DFT results

Task: estimate the hybrid DFT (HSE06) result for the (100) surface plane of ScNi₂Al₂ (space group P4/nmm, tetragonal) (5.7 Å slab) (remark: doubtful: it includes the strain energy of another functional's geometry).
Answer: surface energy 1.7 J/m²

Q: What does DFT (r2SCAN) give for the (110) surface plane of Mn₃Fe₄Co₂Ni (space group Pmmm, orthorhombic) (8.0 Å slab) (remark: doubtful: it includes the strain energy of another functional's geometry)?
A: The surface energy is 2.0 J/m².

Task: estimate the hybrid DFT (HSE06) result for the (110) surface of Y5AuCu4 (space group P4/mmm) (9.8 Å film) (remark: doubtful: it includes the strain energy of another functional's geometry).
Answer: surface energy 1.1 J/m²

Task: estimate the hybrid DFT (HSE06) result for the (010) surface plane of Bi₂AsS₂ (space group C2/m, monoclinic) (4.0 Å slab).
Answer: surface energy 0.3 J/m²

Q: What does WC give for the (112̄0) surface plane of LiBaP (space group P6₃/mmc, hexagonal) (9.0 Å slab) (remark: doubtful: it includes the strain energy of another functional's geometry)?
A: The surface energy is 0.8 J/m².

Task: estimate the r²SCAN+SOC result for the (100) surface plane of YRh₂As₂ (space group P4/nmm, tetragonal) (4.2 Å slab) (remark: doubtful: it includes the strain energy of another functional's geometry).
Answer: surface energy 1.1 J/m²

Task: estimate the DFT (r2SCAN) result for the (001) surface plane of NaCl-type TmS (5.5 Å slab).
Answer: surface energy 0.8 J/m²

Q: What does DFT (r2SCAN) give for the (010) surface plane of TaNi₄Ga (space group C2/m, monoclinic) (11.7 Å slab)?
A: The surface energy is 2.6 J/m².

Task: estimate the MACE-MPA-0 (machine-learned potential) result for the (112̄0) surface plane of LaNi₂In (space group R3̄m, rhombohedral) (8.8 Å slab).
Answer: surface energy 1.0 J/m²

Task: estimate the DFT-PBEsol result for the (001) surface plane of trirutile ZnTa₂O₆ (18.3 Å slab).
Answer: surface energy 2.0 J/m²

Task: estimate the EAM (force field) result for the (100) surface plane of ordered W₀.₇₅Mo₀.₂₅ (space group P4/nmm, tetragonal) (7.9 Å slab).
Answer: surface energy 2.9 J/m²

Q: What does r²SCAN+D3(BJ) give for the (110) surface plane of Ag₄Cu (space group P4/mmm, tetragonal) (6.1 Å slab)?
A: The surface energy is 1.5 J/m².

Q: What does WC give for the (001) surface of orthorhombic CsO4I (space group Pnma) (7.2 Å film) (remark: doubtful: it includes the strain energy of another functional's geometry)?
A: The surface energy is 0.1 J/m².

Q: What does hybrid DFT (HSE06) give for the (010) surface plane of CaCuBi (space group Pnma, orthorhombic) (11.5 Å slab) (remark: doubtful: it includes the strain energy of another functional's geometry)?
A: The surface energy is 0.7 J/m².

Q: What does MACE-MPA-0 (machine-learned potential) give for the (100) surface plane of K₂CdGeSe₄ (space group I4̄2m, tetragonal) (7.9 Å slab)?
A: The surface energy is 0.2 J/m².

Q: What does WC give for the (110) surface of Ta2AuAl (space group P4/mmm) (8.1 Å film) (remark: doubtful: it includes the strain energy of another functional's geometry)?
A: The surface energy is 2.2 J/m².

Task: estimate the DFT (LDA) result for the (110) surface plane of Zr₂ZnIn (space group P4/mmm, tetragonal) (4.3 Å slab) (remark: doubtful: it includes the strain energy of another functional's geometry).
Answer: surface energy 1.8 J/m²

Task: estimate the r²SCAN+D3(BJ)-ATM result for the (001) surface plane of ScAsSe (space group Pnma, orthorhombic) (9.0 Å slab).
Answer: surface energy 0.8 J/m²

Task: estimate the PBEsol+SOC result for the (100) surface plane of La₄Y₄Sc (space group I4/mmm, tetragonal) (10.6 Å slab).
Answer: surface energy 1.1 J/m²

Q: What does BEEF-vdW give for the (010) surface plane of CaYRhGa (space group Amm2, orthorhombic) (6.0 Å slab) (remark: doubtful: it includes the strain energy of another functional's geometry)?
A: The surface energy is 1.0 J/m².

Task: estimate the DFT (LDA) result for the (010) surface of NbFeP (space group Pnma) (5.3 Å film) (remark: doubtful: it includes the strain energy of another functional's geometry).
Answer: surface energy 3.5 J/m²

Q: What does DFT (r2SCAN) give for the (010) surface plane of ZnSe (space group Pmmn, orthorhombic) (6.1 Å slab)?
A: The surface energy is 0.3 J/m².
In the lab, ZnSe (F-43m) shows a surface energy of 0.6 J/m² ((110) face, fracture energy, fracture experiments).

Q: What does HISS give for the (112̄0) surface plane of BaPtTeO₆ (space group P312, trigonal) (5.3 Å slab) (remark: doubtful: it includes the strain energy of another functional's geometry)?
A: The surface energy is 1.4 J/m².

Q: What does DFT-PBEsol give for the (100) surface plane of FeNi₆ (space group I4/mmm, tetragonal) (6.1 Å slab)?
A: The surface energy is 2.7 J/m².

Task: estimate the TM result for the (100) surface plane of Cs₂SnCl₂At₂ (space group I4/mmm, tetragonal) (11.1 Å slab) (remark: doubtful: it includes the strain energy of another functional's geometry).
Answer: surface energy 0.2 J/m²

Task: estimate the DFT-PBEsol result for the (101̄0) surface plane of Ti₃Cu₄Si₂ (space group P6̄2m, hexagonal) (5.2 Å slab).
Answer: surface energy 2.5 J/m²

Task: estimate the r²SCAN+rVV10 result for the (110) surface of Sc5IrNi4 (space group P4/mmm) (8.8 Å film).
Answer: surface energy 1.7 J/m²

Q: What does DFT (r2SCAN) give for the (110) surface plane of Au₂Al (space group Cmc2₁, orthorhombic) (9.6 Å slab)?
A: The surface energy is 1.0 J/m².

Q: What does BEEF-vdW give for the (110) surface of WGeAs (space group C2/m) (12.1 Å film) (remark: doubtful: it includes the strain energy of another functional's geometry)?
A: The surface energy is 1.5 J/m².

Task: estimate the BEEF-vdW result for the (001) surface of W4Mo3 (space group C2/m) (5.2 Å film) (remark: doubtful: it includes the strain energy of another functional's geometry).
Answer: surface energy 3.9 J/m²

Task: estimate the DFT (LDA) result for the (0001) surface plane of Fe₂Co₂Ge (space group R3̄m, rhombohedral) (12.4 Å slab) (remark: doubtful: it includes the strain energy of another functional's geometry).
Answer: surface energy 2.6 J/m²

Task: estimate the DFT (r2SCAN) result for the (100) surface plane of CsHgBrI₂ (space group P2₁/m, monoclinic) (7.8 Å slab).
Answer: surface energy 0.1 J/m²